With r2SCAN, we obtain for nitrogen-site arsenic (site 2 of 3) in Hf₄Zr₂CN₅ (C2/m) (1 in 15) a density of states within about 0.4 eV of the Fermi level of 0.276 states/eV per atom.
With PET-OMAD-S (machine-learned potential), we obtain for ordered K₀.₇₅Na₀.₂₅HS (P1) a volume of 27.7 Å³/atom.
With PBEsol, we obtain for Ca₃GeN₃ (R3̄) a hole mass (harmonic mean over directions) of 1.374 m_e, a shear modulus (Hill average) of 54.28 GPa, a Young's modulus (Hill average) of 133.0 GPa, an elastic constant C11 of 160.5 GPa, an elastic constant C12 of 42.55 GPa and an elastic constant C13 of 47.14 GPa.
Calculations on BaCaAl4Se4Te4 (C222) with HSE06 yield a formation energy of -1.20 eV/atom.
Calculations on a neutral Se-on-Sn antisite (next to 2 S and 2 Se) in a sheet of Sn3Se3S (28-atom cell) with WC (remark: doubtful) yield an electron affinity of 4.94 eV.
With r2SCAN, we obtain for a (110)-oriented surface of indium tin telluride InSn₂Te₄ (I4̄2d) (3.7 Å film) a density of states within about 0.2 eV of the Fermi level of 0.684 states/eV per atom.
With PBEsol, we obtain for wurtzite-stannite Cu₂HgSiS₄ a volume of 18.8 Å³/atom.
With optPBE-vdW, we obtain for ordered TiIn₀.₅Al₀.₅ (P4/mmm) a density of states within about 0.4 eV of the Fermi level of 0.826 states/eV per atom.
With HSEsol, we obtain for a neutral bismuth monovacancy in Ti₄C₃Bi (R3̄m) (32-atom cell) (remark: doubtful: the average over energy may be far from the value at the Fermi level itself, and can even change the other way) a density of states within about 0.4 eV of the Fermi level of 0.416 states/eV per atom.
Calculations on sulfur-site bismuth (site 1 of 2) in tin mercury sulfide SnHgS₂ (P3m1) (1 in 18) with LDA (remark: doubtful: it includes the strain energy of another functional's geometry) yield a substitution energy of 1.92 eV.
Calculations on Bi substituting for Sb in Y4SiSb2 (I-42d) (1 in 8) with PBEsol yield a substitution energy of 0.57 eV.
With r2SCAN, we obtain for nickel-site chromium in wolframite-type nickel molybdate (1 in 4) (remark: not the ground state; doubtful) a largest spin moment on one atom of 2.486 μB.
Calculations on a (101)-oriented surface of powellite (calcium molybdate) (4.7 Å film) with r2SCAN yield an ionization energy of 7.52 eV.
With r2SCAN+SOC, we obtain for the calcium zinc antimonide CaZn₂Sb₂ (Amm2) a density of states within about 0.4 eV of the Fermi level of 0.095 states/eV per atom.
Calculations on a (100)-oriented surface of gadolinium osmium silicide GdOs₂Si₂ (I4/mmm) (4.1 Å film) with PBEsol yield a net magnetic moment of 1.44 μB/atom.
With r2SCAN, we obtain for nickel-site cobalt in hafnium nickel silicide HfNiSi₂ (P4/nmm) (1 in 8) a substitution energy of 0.08 eV.
Calculations on neutral bismuth on the tellurium site (next to 2 Bi and 1 Sb) in Bi₅SbS₄Te₅ (P1) (30-atom cell, from the pure elements) with LDA (remark: doubtful: it includes the strain energy of another functional's geometry) yield a formation energy of 0.53 eV.
Calculations on the Ga₃BN₃P (112̄0) surface (P3m1) (7.9 Å film) with r2SCAN yield an ionization energy of 5.23 eV.
Calculations on the HCdOF (010) surface (Pmn2₁) (11.0 Å film) with HSE06 yield an ionization energy of 8.00 eV.
Calculations on the gallium aluminum arsenide Ga₂AlAs₃ (F222) with SevenNet-0 (machine-learned potential) yield a volume of 19.2 Å³/atom.
Calculations on neutral scandium on the gold site in Sc-Co-Au compound ScCo₄Au (F4̄3m) (24-atom cell) with v2-sregTM yield a density of states within about 0.4 eV of the Fermi level of 0.909 states/eV per atom, a spin polarisation near the Fermi level of -59.32 %, a net spin moment of the cell of 21.28 μB and a largest spin moment on one atom of 1.550 μB.
With r2SCAN, we obtain for a thin (110)-oriented layer of V-Ir compound VIr₈ (about 11 Å thick ({100} on the underlying cubic axes), with Cu for the outermost Ir) (remark: doubtful) a density of states within about 0.2 eV of the Fermi level of 0.803 states/eV per atom.
With r2SCAN-L, we obtain for oxygen-site nitrogen (site 5 of 5) in CaH₂ZnSiO₅ (Cc) (1 in 20) a calculated widest gap near the Fermi level of 2.285 eV and a calculated gap between filled and empty levels of 1.112 eV.
With LDA, we obtain for V substituting for Nb in A15 Nb3Si (Pm-3n) (1 in 24) (remark: doubtful: it includes the strain energy of another functional's geometry) a substitution energy of 0.12 eV.